Simulation summary

According to MACE-MPA-0 (machine-learned potential), trigonal Pd2In3 (P-3m1) (+1.2% uniaxial strain along [0001]) (remark: without LO-TO splitting) has a highest optical phonon frequency at Γ of 159 1/cm.
According to r2SCAN, La2Sc3P4As (Imm2) (remark: without LO-TO splitting) has a highest optical phonon frequency at Γ of 325 1/cm.
At the MACE-MPA-0 (machine-learned potential) level, monoclinic KNaTl2Br4 (P2/m) (remark: without LO-TO splitting) shows a highest optical phonon frequency at Γ of 129 1/cm.
At the rVV10 level, beta-KrF2 (at 2 GPa) (remark: without LO-TO splitting) shows a highest optical phonon frequency at Γ of 505 1/cm.
According to PET-OMat-S (machine-learned potential), V6AgNi (Pm-3) (remark: without LO-TO splitting) has a highest optical phonon frequency at Γ of 297 1/cm.
According to r2SCAN, trigonal InGa5N5Sb (P3m1) (remark: without LO-TO splitting) has a highest optical phonon frequency at Γ of 736 1/cm.
At the BEEF-vdW level, cubic Ba2SrWO6 (Fm-3m) (on the lattice of Ba2CaWO6) (remark: without LO-TO splitting) shows a highest optical phonon frequency at Γ of 873 1/cm.
At the r2SCAN level, orthorhombic VGa (Cmcm) (remark: without LO-TO splitting) shows a highest optical phonon frequency at Γ of 319 1/cm.
According to PBEsol, monoclinic YScAl2N4 (C2/m) (remark: without LO-TO splitting) has a highest optical phonon frequency at Γ of 666 1/cm.
According to vdW-DF2, AgSnSb (F-43m) (+0.75% uniaxial strain along [001]) (remark: without LO-TO splitting) has a highest optical phonon frequency at Γ of 83 1/cm.
According to r2SCAN+D3(BJ)-ATM, SrSnF6 (P312) (+3.6% shear strain between [11-20] and [1-100]) (remark: without LO-TO splitting) has a highest optical phonon frequency at Γ of 592 1/cm.
According to PBEsol, hexagonal LiSr2AgSb2 (P-6m2) (remark: without LO-TO splitting) has a highest optical phonon frequency at Γ of 371 1/cm.
At the PBEsol level, ZrPtGe (P63mc) (remark: without LO-TO splitting) shows a highest optical phonon frequency at Γ of 231 1/cm.
At the HSE06 level, LiVF6 (Fm-3m) (remark: without LO-TO splitting) shows a highest optical phonon frequency at Γ of 712 1/cm.
According to r2SCAN, monoclinic WAs2 (C2/m) (+1% biaxial strain in the (001) plane) (remark: without LO-TO splitting) has a highest optical phonon frequency at Γ of 279 1/cm.
At the rev-vdW-DF2 level, hexagonal Ta2Al (P63/mmc) (remark: without LO-TO splitting) shows a highest optical phonon frequency at Γ of 355 1/cm.
According to PBEsol, La2CoGa (R3m) (remark: without LO-TO splitting) has a highest optical phonon frequency at Γ of 212 1/cm.
According to BEEF-vdW, K2NiF4-type Ca2SiO4 (I4/mmm) (remark: without LO-TO splitting) has a highest optical phonon frequency at Γ of 683 1/cm.
Experimentally, unstrained CdSe (zincblende, F-43m) has a zone-centre TO phonon of 169 cm⁻¹ (300 K). According to LDA, zinc blende CdSe (F-43m) (+1.5% uniaxial strain along [110]) (remark: without LO-TO splitting) has a highest optical phonon frequency at Γ of 177 1/cm.
At the r2SCAN level, tetragonal RbAgCaH4 (I4mm) (remark: without LO-TO splitting) shows a highest optical phonon frequency at Γ of 1470 1/cm.
According to PBEsol, trigonal Sc3HfSb2C2 (P3m1) (remark: without LO-TO splitting) has a highest optical phonon frequency at Γ of 528 1/cm.
At the PBEsol level, Na2HfCl4Br2 (I4/m) (remark: without LO-TO splitting) shows a highest optical phonon frequency at Γ of 302 1/cm.
At the MACE-MPA-0+D3(BJ) (machine-learned potential) level, trigonal Ca3SSe2 (P-3m1) (remark: without LO-TO splitting) shows a highest optical phonon frequency at Γ of 284 1/cm.
At the r2SCAN level, NaAgPtBr6 (P312) (remark: without LO-TO splitting) shows a highest optical phonon frequency at Γ of 219 1/cm.
According to LDA, orthorhombic VIr (-1.5% uniaxial strain along [100]) (remark: without LO-TO splitting) has a highest optical phonon frequency at Γ of 357 1/cm.
At the HSE06 level, tetragonal Cs4BaSr3Bi4 (I-42m) (-1.6% biaxial strain in the (001) plane) (remark: without LO-TO splitting) shows a highest optical phonon frequency at Γ of 135 1/cm.
According to PBEsol, orthorhombic Pb3SiO8 (Cmmm) (remark: without LO-TO splitting) has a highest optical phonon frequency at Γ of 694 1/cm.
According to MACE-MPA-0+D3(BJ) (machine-learned potential), ScBrI2 (C2/m) (at 3 GPa) (remark: without LO-TO splitting) has a highest optical phonon frequency at Γ of 275 1/cm.
At the PBEsol level, Hf2InC (R3m) (remark: without LO-TO splitting) shows a highest optical phonon frequency at Γ of 614 1/cm.
According to GFN1-xTB (tight binding), tetragonal PtS (remark: doubtful: it relaxed to a cell whose proportions differ from the given one's by over 8%; without LO-TO splitting) has a highest optical phonon frequency at Γ of 371 1/cm.
According to r2SCAN, NbTaSi2C4 (P3m1) (-0.8% uniaxial strain along [11-20]) (remark: without LO-TO splitting) has a highest optical phonon frequency at Γ of 724 1/cm.
According to r2SCAN, cubic Fe2TaGe (Fm-3m) (remark: without LO-TO splitting) has a highest optical phonon frequency at Γ of 237 1/cm.